Calculated properties

crystal & system & functional & remark & result \\
\hline
amorphous In-Ga mixed oxide with a molar In-to-Ga ratio of 2:1 & In atom (bonded to 7 O at 2.08 to 2.38 Å), melt-quench model no. 8, without defects & HSE06 on r2SCAN geometries & such values missed their lab check, which had only other elements; a learned potential made the glass & ¹¹⁵In quadrupolar coupling constant C_Q -266 MHz \\
amorphous oxide with a metal composition of In:Ga:Zn = 3:2:1 & In atom (bonded to 6 O; 3.73 Å from the defect) at an O vacancy (charge +2; the missing O was bonded to 1 In and 2 Ga; nearest metals In at 2.2 Å, Ga at 2.4 Å, Ga at 3.2 Å, In at 3.7 Å and Ga at 3.8 Å) & LAK on r2SCAN geometries & such values missed their lab check, which had only other elements; a learned potential made the glass & ¹¹⁵In quadrupolar coupling constant C_Q 201 MHz \\
amorphous In-Zn mixed oxide with a molar In-to-Zn ratio of 5:1 & In atom (bonded to 4 O and 1 H; to 5 O without the defect; 2.27 Å from the defect) at an O vacancy holding one H (charge +1; as H on metal; the missing O was bonded to 2 In and 2 Zn; nearest metals Zn at 1.9 Å, In at 2.2 Å, In at 2.3 Å, Zn at 2.7 Å and In at 3.8 Å) & LAK on r2SCAN geometries & such values missed their lab check, which had only other elements; a learned potential made the glass & ¹¹⁵In quadrupolar coupling constant C_Q 147 MHz \\
amorphous In-Ga mixed oxide with a molar In-to-Ga ratio of 1:1 & In atom (bonded to 5 O; 3.07 Å from the defect) (the higher in coupling of 2 such) at interstitial H (charge -1; as H on metal; nearest metals Ga at 1.7 Å, Ga at 2.0 Å, In at 3.1 Å, In at 3.1 Å and In at 3.3 Å) & HSE06 on r2SCAN geometries & such values missed their lab check, which had only other elements; a learned potential made the glass; usually not the lowest form at this charge & ¹¹⁵In quadrupolar coupling constant C_Q 192 MHz \\
amorphous In-Ga oxide (In:Ga = 3:1) & In atom (bonded to 6 O; to 5 O without the defect; 2.49 Å from the defect) at two interstitial H from a split H2 (charge 0; as one H on metal and a hydroxyl; the metals nearest to either H are In at 1.9 Å, In at 2.4 Å, Ga at 2.4 Å, In at 2.5 Å and In at 2.9 Å) & HSE06 on r2SCAN geometries & such values missed their lab check, which had only other elements; a learned potential made the glass & ¹¹⁵In quadrupolar coupling constant C_Q -159 MHz \\
amorphous In-Zn oxide (In:Zn = 2:1) & In atom (bonded to 5 O; 3.01 Å from the defect) at an O vacancy (charge 0; the missing O was bonded to 3 In; nearest metals In at 1.7 Å, In at 2.3 Å, In at 2.5 Å, In at 3.0 Å and In at 3.2 Å) & HSE06 on r2SCAN geometries & such values missed their lab check, which had only other elements; a learned potential made the glass; the structure isn't a minimum in HSE06 & ¹¹⁵In quadrupolar coupling constant C_Q 123 MHz \\
amorphous oxide with a metal composition of In:Ga:Zn = 4:1:1 & In atom (bonded to 6 O at 2.07 to 2.49 Å), melt-quench model no. 7, without defects & r²SCAN & such values missed their lab check, which had only other elements; a learned potential made the glass & ¹¹⁵In quadrupolar coupling constant C_Q 217 MHz; EFG tensor asymmetry 0.26 \\
amorphous oxide with a metal composition of In:Ga:Zn = 2:3:1 & In atom (bonded to 5 O; to 6 O without the defect; 2.54 Å from the defect) at an O vacancy (charge +2; the missing O was bonded to 3 In and 1 Ga; nearest metals In at 2.4 Å, In at 2.4 Å, In at 2.5 Å, Ga at 2.6 Å and Ga at 2.6 Å) & HSE06 on r2SCAN geometries & such values missed their lab check, which had only other elements; a learned potential made the glass; includes a lasting rearrangement of the glass & ¹¹⁵In quadrupolar coupling constant C_Q 243 MHz \\